{"compound": "FeCr2S4", "space_group": "C2/m", "system": "(001)-oriented surface, film thickness 5.1 Å", "method": "r²SCAN", "mean nearest-neighbour distance [angstrom]": 2.169, "slab thickness between the outermost nuclei [angstrom]": 4.239, "minimum atomic pair distance r_min [angstrom]": 2.125}
{"compound": "Co4Pt3Ni", "space_group": "Immm", "system": "(010)-oriented surface, film thickness 3.7 Å", "method": "PBEsol", "mean nearest-neighbour distance [angstrom]": 2.428, "slab thickness between the outermost nuclei [angstrom]": 2.103, "minimum atomic pair distance r_min [angstrom]": 2.375}
{"compound": "Ti2Te", "space_group": "I4/mmm", "system": "(110)-oriented surface, film thickness 12.3 Å", "method": "r²SCAN", "mean nearest-neighbour distance [angstrom]": 2.784, "slab thickness between the outermost nuclei [angstrom]": 10.61, "minimum atomic pair distance r_min [angstrom]": 2.710}
{"compound": "ZrCuGe", "space_group": "Pnma", "system": "(001)-oriented surface, film thickness 3.7 Å", "method": "r²SCAN", "mean nearest-neighbour distance [angstrom]": 2.504, "slab thickness between the outermost nuclei [angstrom]": 2.274, "minimum atomic pair distance r_min [angstrom]": 2.390}
{"compound": "Hf2FeCu", "space_group": "P4/mmm", "system": "(110)-oriented surface, film thickness 8.8 Å", "method": "PBEsol", "mean nearest-neighbour distance [angstrom]": 2.592, "slab thickness between the outermost nuclei [angstrom]": 6.705, "minimum atomic pair distance r_min [angstrom]": 2.486}
{"compound": "K2MgGeS4", "space_group": "C2", "system": "(100)-oriented surface, film thickness 7.1 Å", "method": "HSE06", "mean nearest-neighbour distance [angstrom]": 2.475, "slab thickness between the outermost nuclei [angstrom]": 5.588, "minimum atomic pair distance r_min [angstrom]": 2.202}
{"compound": "Co2Si", "space_group": "Pnma", "system": "(110) surface, 8.8 Å film", "method": "r²SCAN", "mean nearest-neighbour distance [angstrom]": 2.287, "slab thickness between the outermost nuclei [angstrom]": 8.311, "minimum atomic pair distance r_min [angstrom]": 2.239}
{"compound": "ZrCoPt2", "space_group": "I4/mmm", "system": "(100)-oriented surface, film thickness 5.8 Å", "method": "r²SCAN", "mean nearest-neighbour distance [angstrom]": 2.761, "slab thickness between the outermost nuclei [angstrom]": 4.146, "minimum atomic pair distance r_min [angstrom]": 2.742}
{"compound": "IrPt", "space_group": "R-3m", "system": "(10-11)-oriented surface, film thickness 9.5 Å", "method": "r²SCAN", "mean nearest-neighbour distance [angstrom]": 2.672, "slab thickness between the outermost nuclei [angstrom]": 8.746, "minimum atomic pair distance r_min [angstrom]": 2.620}
{"compound": "CaPd2SiP", "space_group": "I4mm", "system": "(100)-oriented surface, film thickness 8.2 Å", "method": "PBEsol", "mean nearest-neighbour distance [angstrom]": 2.459, "slab thickness between the outermost nuclei [angstrom]": 6.397, "minimum atomic pair distance r_min [angstrom]": 2.265}
{"compound": "MgHgZn2Te4", "space_group": "P3m1", "system": "(11-20)-oriented surface, film thickness 4.4 Å", "method": "HSE06", "mean nearest-neighbour distance [angstrom]": 2.623, "slab thickness between the outermost nuclei [angstrom]": 2.911, "minimum atomic pair distance r_min [angstrom]": 2.582}
{"compound": "Al", "system": "(0001) film, about 14 Å thick, with In for the outermost Al", "method": "PBEsol", "mean nearest-neighbour distance [angstrom]": 2.830, "out-of-plane distance between the outermost atoms [angstrom]": 12.58, "dNN between a substituted site and the rest of the film [angstrom]": 3.195}
{"compound": "Ba8La", "space_group": "I4/mmm", "system": "(100)-oriented surface, film thickness 19.0 Å", "method": "r²SCAN", "mean nearest-neighbour distance [angstrom]": 4.176, "slab thickness between the outermost nuclei [angstrom]": 17.35, "minimum atomic pair distance r_min [angstrom]": 4.113}
{"compound": "GdPtP", "space_group": "P-6m2", "system": "(11-20)-oriented surface, film thickness 10.3 Å", "method": "PBEsol", "mean nearest-neighbour distance [angstrom]": 2.548, "slab thickness between the outermost nuclei [angstrom]": 8.462, "minimum atomic pair distance r_min [angstrom]": 2.333}
{"compound": "CaNiGe", "space_group": "P4/nmm", "system": "(100)-oriented surface, film thickness 6.2 Å", "method": "r²SCAN", "mean nearest-neighbour distance [angstrom]": 2.523, "slab thickness between the outermost nuclei [angstrom]": 4.561, "minimum atomic pair distance r_min [angstrom]": 2.310}
{"compound": "Zr2NbAu", "space_group": "P4/mmm", "system": "(110)-oriented surface, film thickness 9.7 Å", "method": "r²SCAN", "mean nearest-neighbour distance [angstrom]": 2.853, "slab thickness between the outermost nuclei [angstrom]": 7.288, "minimum atomic pair distance r_min [angstrom]": 2.818}